Simulation summary

Within r²SCAN+rVV10 with HSE06 band edges, a t-ZrO$_2$ (100)/rutile-type CoF$_2$ (100) junction is found to have a valence offset (film less substrate) of -0.23 eV and a conduction offset (film less substrate) of 0.49 eV.
Within r²SCAN+rVV10, orthorhombic perovskite YScO$_3$ (100) covered by cubic Co$_2$MnSi (110) (remark: this method failed a lab check: work of separation) is found to have a work of separation of 1.75 J/m².
Within r²SCAN, substitutional C on the As site at the Al$_{0.5}$Ga$_{0.5}$As/GaAs(001) interface (1.56×10¹⁴ per cm²) is found to have an energy relative to the main interface site (in place of As, in the interior of GaAs) of 0.22 eV, an energy relative to the main interface site (in place of As, in the seventh atomic layer of GaAs) of 0.23 eV, an energy relative to the main interface site (in place of As, in the third atomic layer of GaAs) of 0.27 eV, an energy relative to the main interface site (in place of As, in the first atomic layer of GaAs) of 0.13 eV, an energy relative to the main interface site (in place of As, in the second atomic layer of Al0.5Ga0.5As) of 0.00 eV and an energy relative to the main interface site (in place of As, in the interior of Al0.5Ga0.5As) of 0.07 eV.
Within r²SCAN+rVV10, orthorhombic Sr$_2$Nb$_2$O$_7$ (010) covered by NaCl-type GdSb (100) (remark: this method failed a lab check: work of separation) is found to have a work of separation of 0.55 J/m².
cubic HfN (100) covered by α-Co$_2$Si (100) was studied in r²SCAN+rVV10, where its work of separation equals 4.48 J/m², its shortest distance across equals 1.90 Å and its contact potential equals 1.86 eV.
Within r²SCAN+rVV10, monolayer HfSe$_2$/MoSi$_2$ (110) is found to have a unrelaxed work of separation of 0.722 J/m², a spacing of 2.859 Å, a work function of the contact of 4.139 eV and a change of vacuum level on adding the sheet of 0.706 eV.
Within r²SCAN, Bi in place of Si at the interface of C49-TiSi2(131) on Si(111) (0.65×10¹⁴ per cm²) (remark: an idealized interface; this method failed its lab check) is found to have a shift of the electron barrier (doped less clean) of -0.07 eV.
Within r²SCAN+rVV10, tetragonal Cu$_2$ZnGeSe$_4$ (101) covered by tetragonal CuAlSe$_2$ (101) is found to have a work of separation of 1.39 J/m², a shortest distance across of 2.36 Å and an interface dipole of -0.26 eV.
RhSi on AlN(10-10) was studied in r²SCAN, where its interface energy equals 2.08 J/m².
InGaAs$_2$ with an a-Zr$_{0.6}$Si$_{0.4}$O$_2$ overlayer was studied in r²SCAN (remark: a learned potential made the glass; this method failed its lab check), where its insulator density equals 3.829 g/cm³ and its insulator's optical permittivity equals 3.316.
an ErBi contact on InAs (100) was studied in r²SCAN with HSE06 band edges (remark: this method failed its lab check; 4f levels left out), where its electron barrier equals -0.56 eV and its hole barrier equals 0.81 eV.
Within HSE06+SOC, the InGaP (43.75% In)/AlAsP (18.75% P) interface (substrate: GaAs(001)) is found to have an electron barrier from the first layer into the second of -0.154 eV, a hole barrier from the first layer into the second of 0.159 eV, a calculated first layer's gap of 1.955 eV and a calculated second layer's gap of 1.959 eV.
the cubic V$_3$Ge (110)/orthorhombic Si$_2$N$_2$O (110) interface was studied in r²SCAN+rVV10 with HSE06 band edges (remark: this method failed a lab check: a barrier's change between two metals on one substrate), where its electron barrier equals 3.26 eV and its hole barrier equals 3.39 eV.
F-43m AlSb(110) on P42/mnm MgF2(110) was studied in r²SCAN+rVV10 with HSE06 band edges, where its valence offset (film less substrate) equals 6.85 eV and its conduction offset (film less substrate) equals -1.23 eV.
Within dielectric-dependent PBE0, 4H-SiC with an a-Ti$_{0.8}$Y$_{0.2}$O$_{1.63}$N$_{0.18}$ overlayer (remark: a learned potential made the glass) is found to have a calculated insulator gap of 3.944 eV.
body-centered cubic Ta (100) covered by t-ZrO$_2$ (001) was studied in r²SCAN+rVV10 (remark: this method missed its lab check), where its static permittivity of the film along the normal equals 17.6.
the crystalline Pt/a-ZrO$_2$ interface, interfacial oxygen 7 nm⁻² was studied in r²SCAN with HSE06 band edges (remark: a learned potential made the glass; doubtful), where its hole barrier equals 1.246 eV.
Within r²SCAN+rVV10, rhombohedral SrZrN$_2$ (10$\bar{1}$4) covered by cubic V$_3$Sn (100) is found to have a shortest distance across of 1.84 Å and an interface dipole of 1.60 eV.
the β-(Al$_{0.125}$Ga$_{0.875}$)$_2$O$_3$/β-AlGaO$_3$ interface (substrate: β-AlGaO$_3$(010)) was studied in a dielectric-dependent hybrid+SOC (remark: this method failed a lab check: barrier for holes), where its hole barrier from the first layer into the second equals 0.045 eV.
a PtTeSe/WSe$_2$ heterobilayer was studied in HSE06 with r²SCAN's spin-orbit shift, where its calculated lower sheet's gap equals 1.720 eV and its calculated upper sheet's gap equals 1.131 eV.
Within r²SCAN+rVV10, B3 AlSb (110) covered by D03 Fe$_3$Si (110) (remark: this method failed a lab check: work of separation) is found to have a work of separation of 1.85 J/m².
Fm-3m LiCl(100) on I-42d CuGaS2(110) was studied in r²SCAN+rVV10, where its work of separation equals 0.34 J/m², its shortest distance across equals 2.41 Å and its interface dipole equals -0.87 eV.
Within r²SCAN with HSE06 band edges, a Ni$_5$Ga$_3$ contact on AlGaN$_2$ (10$\bar{1}$0) (remark: this method failed its lab check) is found to have an electron barrier of 1.88 eV and a hole barrier of 2.30 eV.
Within HSE, P-4m2 Ga2AsP(100) [zincblende (110)] on I-42d ZnGeP2(110) (remark: not checked against measurements) is found to have a valence offset (film less substrate) of 0.19 eV and a conduction offset (film less substrate) of 0.09 eV.